cubic BAs, silicon-for-boron substitution, defect charge +1, carrier-phonon scattering not included | HSE06 (partly with r2SCAN force constants) + T-matrix and Boltzmann transport (remark: the same calculation in r2SCAN missed its lab check on dopants that give free carriers) | lattice thermal conductivity at 300 K (1e17 defects/cm³) 1610 W/(m K) | lattice thermal conductivity at 300 K (1e18 defects/cm³) 1470 W/(m K) | lattice thermal conductivity at 300 K (1e19 defects/cm³) 891 W/(m K) | lattice thermal conductivity at 300 K (1e20 defects/cm³) 311 W/(m K) | lattice thermal conductivity at 300 K (1e21 defects/cm³) 110 W/(m K)
zinc-blende GaAs (F-43m, #216), boron-for-arsenic substitution, q = -2, n_def = 1 × 10²⁰ cm⁻³, no scattering by free carriers | PBEsol (partly with r2SCAN force constants) + T-matrix and Boltzmann transport (remark: the same calculation in r2SCAN missed its lab check on dopants that give free carriers; the defect's scattering is probably a little low) | lattice thermal conductivity at 300 K (with only the defect's force-constant change) 30.0 W/(m K)
zinc-blende InP, fluorine-for-phosphorus substitution, charge state 0, off-center F resembling a vacancy-interstitial pair, defect density 1e20 cm⁻³ | HSE06 (partly with r2SCAN force constants) + T-matrix and Boltzmann transport (remark: the same calculation in r2SCAN missed its lab check; rough, as an atom is too loosely held to be harmonic) | lattice thermal conductivity at 300 K (free paths limited by boundaries to 20 nm) 3.19 W/(m K) | lattice thermal conductivity at 300 K (free paths limited by boundaries to 100 nm) 5.56 W/(m K) | lattice thermal conductivity at 300 K (free paths limited by boundaries to 1000 nm) 8.89 W/(m K)
alpha-Al2O3, nitrogen-for-oxygen substitution, neutral defect, S = 1/2, concentration 1 × 10²⁰ cm⁻³, directionally averaged | r2SCAN + T-matrix and Boltzmann transport (remark: this method missed its lab check; leaves out scattering by the defect's spin or reorientation) | lattice thermal conductivity at 300 K (with only the defect's mass change) 39.5 W/(m K) | lattice thermal conductivity at 300 K (with only the defect's force-constant change) 38.4 W/(m K)
monoclinic Ga2O3, zirconium-for-gallium substitution, octahedral Ga site, +1 charge state, free-carrier scattering neglected, directionally averaged | r2SCAN + T-matrix and Boltzmann transport (remark: this method missed its lab check on dopants that give free carriers; the defect's scattering is probably a little low) | lattice thermal conductivity at 300 K (1e17 defects/cm³) 18.7 W/(m K) | lattice thermal conductivity at 300 K (1e18 defects/cm³) 18.7 W/(m K) | lattice thermal conductivity at 300 K (1e19 defects/cm³) 18.3 W/(m K) | lattice thermal conductivity at 300 K (1e20 defects/cm³) 16.1 W/(m K) | lattice thermal conductivity at 300 K (1e21 defects/cm³) 10.2 W/(m K)
BN (F-43m), Sb on B's site, charge +1, 1 unpaired electron, no free-carrier scattering, 1e20 defects/cm³ | r2SCAN + T-matrix and Boltzmann transport (remark: this method missed its lab check on dopants that give free carriers; the defect's scattering is probably a little low; leaves out scattering by the defect's spin or reorientation) | lattice thermal conductivity at 300 K (with only the defect's force-constant change) 365 W/(m K)
wurtzite GaN (P63mc), Sr on Ga's site, charge -1, no free-carrier scattering, 1e20 defects/cm³, averaged over directions | r2SCAN + T-matrix and Boltzmann transport (remark: this method missed its lab check on dopants that give free carriers; the defect's scattering is probably a little low) | lattice thermal conductivity at 300 K (with only the defect's force-constant change) 104 W/(m K)
3C-SiC (F-43m, #216), palladium-for-silicon substitution, q = +2, n_def = 1 × 10²⁰ cm⁻³, no scattering by free carriers | PBEsol (partly with r2SCAN force constants) + T-matrix and Boltzmann transport (remark: the same calculation in r2SCAN missed its lab check on dopants that give free carriers; the defect's scattering is probably a little low; may not be converged in the phonon mesh; from a small supercell, whose images affect the defect strongly) | lattice thermal conductivity at 300 K (with only the defect's force-constant change) 288 W/(m K)
wurtzite AlN (P63mc), B on N's site, charge -2, no free-carrier scattering, 1e20 defects/cm³ | HSE06 (partly with r2SCAN force constants) + T-matrix and Boltzmann transport (remark: the same calculation in r2SCAN missed its lab check on dopants that give free carriers; the defect's scattering is probably a little low; the change in the bonds probably reaches beyond the atoms calculated) | lattice thermal conductivity at 300 K (perpendicular to c) 195 W/(m K) | lattice thermal conductivity at 300 K (along c) 178 W/(m K)
wurtzite ZnO (P63mc, #186), germanium-for-zinc substitution, defect charge +2, conc. 1E20 cm-3, w/o free-carrier scattering, directional avg. | HSE06 (partly with r2SCAN force constants) + T-matrix and Boltzmann transport (remark: the same calculation in r2SCAN missed its lab check on dopants that give free carriers; the defect's scattering is probably a little low) | lattice thermal conductivity at 300 K (with only the defect's force-constant change) 41.9 W/(m K)
zinc-blende AlP, tantalum-for-aluminum substitution, uncharged, 2 unpaired e⁻ | HSE06 (partly with r2SCAN force constants) + T-matrix and Boltzmann transport (remark: the same calculation in r2SCAN missed its lab check; leaves out scattering by the defect's spin or reorientation) | lattice thermal conductivity at 300 K (1e17 defects/cm³) 104 W/(m K) | lattice thermal conductivity at 300 K (1e18 defects/cm³) 97.0 W/(m K) | lattice thermal conductivity at 300 K (1e19 defects/cm³) 76.4 W/(m K) | lattice thermal conductivity at 300 K (1e20 defects/cm³) 38.9 W/(m K) | lattice thermal conductivity at 300 K (1e21 defects/cm³) 11.4 W/(m K)
C (Fd-3m), O on C's site, charge +2, no free-carrier scattering, 1e20 defects/cm³ | r2SCAN + T-matrix and Boltzmann transport (remark: this method missed its lab check on dopants that give free carriers) | lattice thermal conductivity at 300 K (with only the defect's mass change) 1990 W/(m K) | lattice thermal conductivity at 300 K (with only the defect's force-constant change) 830 W/(m K)
zinc-blende AlAs, phosphorus-for-aluminum substitution, defect conc. 1E20/cm³, charge 0 | PBEsol (partly with r2SCAN force constants) + T-matrix and Boltzmann transport (remark: the same calculation in r2SCAN missed its lab check; from a small supercell, whose images affect the defect strongly; the force constants are rough) | lattice thermal conductivity at 300 K (free paths limited by boundaries to 20 nm) 5.91 W/(m K) | lattice thermal conductivity at 300 K (free paths limited by boundaries to 100 nm) 11.0 W/(m K) | lattice thermal conductivity at 300 K (free paths limited by boundaries to 1000 nm) 16.8 W/(m K)
beta-Si3N4 (P63/m), Sc on Si's site, charge -1, no free-carrier scattering, 1e20 defects/cm³, averaged over directions | PBEsol (partly with r2SCAN force constants) + T-matrix and Boltzmann transport (remark: the same calculation in r2SCAN missed its lab check on dopants that give free carriers; this method makes the pure crystal's conductivity far too high) | lattice thermal conductivity at 300 K (with only the defect's mass change) 143 W/(m K)
diamond cubic Si, substitutional yttrium impurity, defect charge +1, Y in a relaxed off-site position, scattering by free carriers excluded, 1e20 defects per cm³ | r2SCAN + T-matrix and Boltzmann transport (remark: this method missed its lab check on dopants that give free carriers; rough, as its electronic state depends on the k-points; sensitive to a small gap between the defect's levels) | lattice thermal conductivity at 300 K (free paths limited by boundaries to 20 nm) 11.5 W/(m K) | lattice thermal conductivity at 300 K (free paths limited by boundaries to 100 nm) 19.2 W/(m K) | lattice thermal conductivity at 300 K (free paths limited by boundaries to 1000 nm) 26.5 W/(m K)
rhombohedral ZnInGaO4 (R3m, #160), gold-for-zinc substitution, ordered structure, charge state +1, phonon-carrier scattering neglected, defect concentration 1×10²⁰ cm⁻³, directionally averaged | HSE06 (partly with r2SCAN force constants) + T-matrix and Boltzmann transport (remark: the same calculation in r2SCAN missed its lab check on dopants that give free carriers; the real, disordered material conducts heat much less well) | lattice thermal conductivity at 300 K (with only the defect's mass change) 19.1 W/(m K)
zinc-blende GaP (F-43m), Cu on Ga's site, charge -2, no free-carrier scattering, 1e20 defects/cm³ | HSE06 (partly with r2SCAN force constants) + T-matrix and Boltzmann transport (remark: the same calculation in r2SCAN missed its lab check on dopants that give free carriers; the defect's scattering is probably a little low; the change in the bonds probably reaches beyond the atoms calculated) | lattice thermal conductivity at 300 K (free paths limited by boundaries to 20 nm) 7.36 W/(m K) | lattice thermal conductivity at 300 K (free paths limited by boundaries to 100 nm) 18.7 W/(m K) | lattice thermal conductivity at 300 K (free paths limited by boundaries to 1000 nm) 46.0 W/(m K)
rutile GeO2 (P42/mnm), Al on Ge's site, charge -1, no free-carrier scattering, averaged over directions | PBEsol (partly with r2SCAN force constants) + T-matrix and Boltzmann transport (remark: the same calculation in r2SCAN missed its lab check on dopants that give free carriers; the defect's scattering is probably a little low) | lattice thermal conductivity at 300 K (1e17 defects/cm³) 44.9 W/(m K) | lattice thermal conductivity at 300 K (1e18 defects/cm³) 44.9 W/(m K) | lattice thermal conductivity at 300 K (1e19 defects/cm³) 44.6 W/(m K) | lattice thermal conductivity at 300 K (1e20 defects/cm³) 41.6 W/(m K) | lattice thermal conductivity at 300 K (1e21 defects/cm³) 29.6 W/(m K)
diamond-cubic Ge, substitutional palladium impurity, uncharged | r2SCAN + T-matrix and Boltzmann transport (remark: this method missed its lab check; the change in the bonds probably reaches beyond the atoms calculated; rough, as its electronic state depends on the k-points; rough, as an atom is too loosely held to be harmonic; rough, as its distortion may be an artifact of one k-point) | lattice thermal conductivity at 300 K (1e17 defects/cm³) 58.3 W/(m K) | lattice thermal conductivity at 300 K (1e18 defects/cm³) 51.9 W/(m K) | lattice thermal conductivity at 300 K (1e19 defects/cm³) 38.3 W/(m K) | lattice thermal conductivity at 300 K (1e20 defects/cm³) 17.9 W/(m K) | lattice thermal conductivity at 300 K (1e21 defects/cm³) 4.41 W/(m K)
bixbyite In2O3 (Ia-3), Na on In's site, C2-symmetric In site, neutral, 1e20 defects/cm³ | r2SCAN + T-matrix and Boltzmann transport (remark: this method missed its lab check) | lattice thermal conductivity at 300 K (with only the defect's mass change) 12.9 W/(m K) | lattice thermal conductivity at 300 K (with only the defect's force-constant change) 10.4 W/(m K)
c-BP, tantalum-for-boron substitution, defect charge +2, Ta in a relaxed off-site position, scattering by free carriers excluded, 1e20 defects per cm³ | PBEsol (partly with r2SCAN force constants) + T-matrix and Boltzmann transport (remark: the same calculation in r2SCAN missed its lab check on dopants that give free carriers; from a small supercell, whose images affect the defect strongly) | lattice thermal conductivity at 300 K (with only the defect's mass change) 124 W/(m K) | lattice thermal conductivity at 300 K (with only the defect's force-constant change) 194 W/(m K)
zinc-blende GeSi (F-43m), Au on Ge's site, ordered model, charge -1, no free-carrier scattering, 1e20 defects/cm³ | r2SCAN + T-matrix and Boltzmann transport (remark: this method missed its lab check on dopants that give free carriers; rough, as its electronic state depends on the k-points; the real, disordered material conducts heat much less well; sensitive to a small gap between the defect's levels) | lattice thermal conductivity at 300 K (free paths limited by boundaries to 20 nm) 6.79 W/(m K) | lattice thermal conductivity at 300 K (free paths limited by boundaries to 100 nm) 11.9 W/(m K) | lattice thermal conductivity at 300 K (free paths limited by boundaries to 1000 nm) 16.6 W/(m K)
wurtzite BeO (P63mc), Cl on O's site, charge +1, no free-carrier scattering, averaged over directions | HSE06 (partly with r2SCAN force constants) + T-matrix and Boltzmann transport (remark: the same calculation in r2SCAN missed its lab check on dopants that give free carriers; the defect's scattering is probably a little low) | lattice thermal conductivity at 300 K (1e17 defects/cm³) 382 W/(m K) | lattice thermal conductivity at 300 K (1e18 defects/cm³) 378 W/(m K) | lattice thermal conductivity at 300 K (1e19 defects/cm³) 343 W/(m K) | lattice thermal conductivity at 300 K (1e20 defects/cm³) 206 W/(m K) | lattice thermal conductivity at 300 K (1e21 defects/cm³) 80.5 W/(m K)
tetragonal rutile SnO2, sodium-for-tin substitution, q = -3, n_def = 1 × 10²⁰ cm⁻³, no scattering by free carriers | r2SCAN + T-matrix and Boltzmann transport (remark: this method missed its lab check on dopants that give free carriers; the defect's scattering is probably a little low; the change in the bonds probably reaches beyond the atoms calculated) | lattice thermal conductivity at 300 K (perpendicular to c) 29.7 W/(m K) | lattice thermal conductivity at 300 K (along c) 39.5 W/(m K)
baddeleyite-type HfO2, nitrogen-for-oxygen substitution, 3-fold O site, q = -1, no phonon-carrier scattering, isotropic average | PBEsol (partly with r2SCAN force constants) + T-matrix and Boltzmann transport (remark: the same calculation in r2SCAN missed its lab check on dopants that give free carriers; the defect's scattering is probably a little low; the host's anharmonic force constants fit less well than usual) | lattice thermal conductivity at 300 K (1e17 defects/cm³) 13.1 W/(m K) | lattice thermal conductivity at 300 K (1e18 defects/cm³) 13.1 W/(m K) | lattice thermal conductivity at 300 K (1e19 defects/cm³) 13.1 W/(m K) | lattice thermal conductivity at 300 K (1e20 defects/cm³) 12.8 W/(m K) | lattice thermal conductivity at 300 K (1e21 defects/cm³) 10.6 W/(m K)